[DFT (LDA)] K2PtTeSe (space group C2/m) (remark: doubtful: it includes the strain energy of another functional's geometry): E_form = -0.83 eV/atom
[DFT-PBEsol] Ru3RhAl4 (space group I4/mmm): E_form = -0.77 eV/atom
[DFT-PBEsol] LaCu2F8 (space group I422), neutral vacant copper site, 33-atom cell, μ_i = μ_i(pure element): energy of formation = 5.50 eV
[DFT-PBEsol] LaAgInGa (space group F-43m), Cd substituting for In, 25% Cd: calculated energy of the lowest unoccupied state relative to the highest occupied state = 0.000 eV
[DFT-HSE06] Cs2AgVS4 (space group Fddd), (010) surface, 7.0 Å film: mean nearest-neighbor separation = 2.487 Å, geometric slab thickness excluding atomic radii = 5.222 Å, minimum interatomic distance = 2.127 Å
[DFT-HSE06] Hf3Ir3Co3AlIn2 (space group Imm2): calculated band gap = 0.00 eV
[DFT (LDA)] (110) WIr2In surface (space group P4/mmm), 8.1 Å thin film (remark: doubtful): average DOS within approximately ±0.2 eV of the Fermi level = 0.744 states/eV per atom
[DFT-r2SCAN] Pd2AgSn (space group P4/mmm), neutral palladium interstitial, 32-atom host supercell: largest atomic shift in the host crystal = 0.506 Å
[DFT-PBEsol] Hf2Pt2ZnCd (space group P-1): mean atomic volume = 17.5 Å3/atom
[PET-OMat-S (machine-learned potential)] CoNiAgCu (space group Pmm2), Pd substituting for Ag, 1 in 8: substitution energy = -0.69 eV
[DFT-r2SCAN] Os2Sb2TeS (space group P-1): average electron effective mass = 0.51 m0
[DFT-PBEsol] Co2B (space group I4/mcm), rhenium-on-cobalt substitution, 1-in-16 replacement: a-axis length = 4.946 Å, lattice constant c = 4.212 Å, mean dopant–neighbour distance over the 15 closest atoms = 2.485 Å, relative change in volume per atom = 2.464 %